Simulation summary

Within SOGGA, the Cu_{Co} defect in CoAgAl₂ in I4̄m2 (on 1 of 9 sublattice sites) is found to have a density of states within about 0.4 eV of the Fermi energy of 0.402 states/eV per atom.

cesium hexachloroselenate in Fm3̄m was studied in HSE12s, where its calculated Eg^dir equals 3.659 eV.